First-principles data

Crystal; System; Method; Remark; Result
SiO₂ on Si₀.₇₅Ge₀.₂₅(001) coherently strained to Si; Si dangling bond (backed by two Si and one Ge, a model of the Pb1 centre) with added OH near the interface, 1.0 Å from interface 1 on the Si₀.₇₅Ge₀.₂₅ side; HISS; "one site in one model; the site was built around H, so may be tight; a lower structure may be missing; not checked against measurements"; "passivation reaction energy (negative if exothermic) exchanging atoms with O2 molecules and H2 molecules (Fermi level at mid-gap of Si0.75Ge0.25) -4.04 eV; passivation reaction energy (negative if exothermic) from H2O, releasing 1/2 H2 (Fermi level at mid-gap of Si0.75Ge0.25) -1.28 eV"
a Ga dangling bond (backed by two As and one O) with added OH near the interface of Al2O3 on cation-terminated In0.5Ga0.5As(001); 0.4 Å into the In0.5Ga0.5As from interface 1, the upper cation-terminated (001) face of In0.5Ga0.5As against Al2O3; HISS; "one site in one model; the site was built around H, so may be tight; a lower structure may be missing; not checked against measurements"; "passivation reaction energy (negative if exothermic) exchanging atoms with O2 molecules and H2 molecules (Fermi level at mid-gap of In0.5Ga0.5As) -3.34 eV; passivation reaction energy (negative if exothermic) from H2O, releasing 1/2 H2 (Fermi level at mid-gap of In0.5Ga0.5As) -0.58 eV"
a Si dangling bond (backed by three Si) with added OH near the interface of nitrided SiO2 on Si(001); 1.4 Å into the Si from interface 1; HSE06 hybrid DFT; "one site in one model; the site was built around H, so may be tight; a lower structure may be missing; not checked against measurements"; "passivation reaction energy (negative if exothermic) exchanging atoms with O2 molecules and H2 molecules (Fermi level at mid-gap of Si) -4.26 eV; passivation energy with H₂O, releasing 1/2 H₂ (negative if exothermic, Fermi level at Si midgap) -1.64 eV"
a Si dangling bond (backed by one Ge, one O and one Si) with added OH near the interface of HfO2/SiO2 on Si0.5Ge0.5(001) strained to Si; 0.6 Å into the Si0.5Ge0.5 from interface 1, the upper (001) face of Si0.5Ge0.5 against SiO2; HISS; "one site in one model; the site was built around H, so may be tight; a lower structure may be missing; not checked against measurements"; "passivation reaction energy (negative if exothermic) exchanging atoms with O2 molecules and H2 molecules (Fermi level at mid-gap of Si0.5Ge0.5) -4.73 eV; passivation reaction energy (negative if exothermic) from H2O, releasing 1/2 H2 (Fermi level at mid-gap of Si0.5Ge0.5) -1.97 eV"